Simulation summary

HSE06+D3(BJ)-ATM run on ordered In₀.₂₅Sc₀.₇₅N [P6̄m2] finished: calculated minimum direct band gap = 2.187 eV
DFT (PBEsol) run on VKAg₂F₆ [Fm3̄m] finished: formation energy per atom = -1.89 eV/atom
DFT (PBE) run on NbYN₂S [P6̄m2], +0.5% [0001] uniaxial strain finished: calculated minimum direct band gap = 0.415 eV
PET-OMat-S (machine-learned potential) run on 312 MAX phase Ti₃C₂Sn finished: formation energy per atom = -0.83 eV/atom